DFT results

HSE12+SOC predicts that the (110) surface of Rh2NiGa3 (P4/mmm) (8.5 Å film) has a work function φ of 4.78 eV.
optB88-vdW gives Pd$_{3}$RhAs$_{8}$ (R$\bar{3}$) an average DOS within approximately ±0.4 eV of the Fermi level of 0.322 states/eV per atom.
PBEsol+DMFT predicts that Se substituting for Cl (3-fold site) in Na2Mn3Cl8 (R-3m) (1 in 16) has a maximum dynamically screened moment of a d shell in the paramagnetic state of 4.873 μB and a largest instantaneous d-shell magnetic moment of 4.885 μB.
DFT (PBEsol) gives lithium substituting for germanium in zirconium germanate (I4$_{1}$/a) (1 of 10 replaced) a cell spin magnetic moment of 3 μB and a largest single-site spin moment (m$_{max}$) of 0.395 μB.
DFT (r2SCAN) gives ordered CsSrAs$_{0.5}$Sb$_{0.5}$ (P4mm) an a-axis length of 5.591 Å and a unit-cell parameter c of 8.627 Å.
DFT (r2SCAN) predicts that platinum substituting for nickel in NiCo$_{4}$Si$_{5}$ (P4/m) (1 of 4 replaced) (remark: doubtful: the cells may differ in a second way, such as a distortion that only some of them made, so their differences needn't come from the stated change) has an a-axis length of 6.303 Å, a unit-cell parameter c of 2.702 Å, an average distance from the dopant site to its 14 nearest neighbors of 2.658 Å and a change in average atomic volume of 1.775 %.
HISS predicts that Pt2S3 (R-3m) has an average DOS within approximately ±0.4 eV of the Fermi level of 0.172 states/eV per atom.
DFT (r2SCAN) predicts that the (100) surface of MgZn5O6 (C2/m) (19.1 Å film) has an electron affinity χ of 3.52 eV.
hybrid DFT (HSE06) gives the (110) surface of TlKCl$_{2}$ (Fm$\bar{3}$m) (8.0 Å thick film) an average nearest-neighbor distance ⟨d$_{NN}$⟩ of 3.267 Å, a film thickness t from the outermost nuclear positions of 5.318 Å and a minimum atomic pair distance r$_{min}$ of 3.242 Å.
rev-vdW-DF2 gives a 2D slab of ordered Sn$_{0.5}$Ge$_{0.5}$SSe (P2$_{1}$/m) (1 monolayer) (remark: doubtful) an ionization potential (IP) of 6.25 eV.
DFT (PBEsol) gives a neutral titanium-on-lanthanum antisite in FeTi$_{2}$LaO$_{6}$ (R3) (supercell of 40 atoms) an average DOS within approximately ±0.4 eV of the Fermi level of 0.412 states/eV per atom, a spin polarisation in the vicinity of the Fermi level of -61.70 %, a cell spin magnetic moment of 12.94 μB and a largest single-site spin moment (m$_{max}$) of 3.428 μB.
PET-OMAD-S+D3(BJ) (machine-learned potential) predicts that Hf2Zr2S7Se (Cm) has a Hill-averaged shear modulus G$_{H}$ of 32.60 GPa, an E$_{VRH}$ of 79.95 GPa and a ν$_{H}$ of 0.226.
PET-OMat-S (machine-learned potential) predicts that platinum substituting for gold in InAu$_{2}$Ni (P4/mmm) (1 of 16 replaced) has a substitution energy E$_{sub}$ of -0.46 eV.
hybrid DFT (HSE06) gives antimony substituting for tellurium (site 2 of 5) in ordered Pb$_{4}$SnSe$_{2.5}$Te$_{2.5}$ (P1) (1 of 10 replaced) a calculated largest gap near E$_{F}$ of 0.390 eV and a calculated electronic gap between occupied and empty levels of 0.000 eV.
hybrid DFT (HSE06) predicts that HfKTe$_{2}$ (R3m) has an average volume per atom of 31.0 Å^3/atom.
DFT (r2SCAN) predicts that Cu substituting for Sn in LiNbO3-type ZnSnO3 (R3c) (1 in 8) has an a-axis length of 5.240 Å, a unit-cell parameter c of 13.97 Å, an average distance from the dopant site to its 6 nearest neighbors of 2.013 Å and a change in average atomic volume of -1.459 %.